Simulation summary

Ca₄H₂F₂BrCl₃ [Fmm2] was studied in HSE06+D3(BJ), where its formation energy equals -2.58 eV/atom.

Mo2Ir3Pt3 [Pm] was studied in revTPSS (remark: doubtful: it includes the strain energy of another functional's geometry), where its formation energy equals -0.22 eV/atom.

Zr2TiSnO8 [C222] was studied in r2SCAN meta-GGA, where its formation energy equals -3.15 eV/atom.

Al₇Ga₅ [C2/m] was studied in r²SCAN+D4+SOC (remark: doubtful: it includes the strain energy of another functional's geometry), where its formation energy equals 0.08 eV/atom.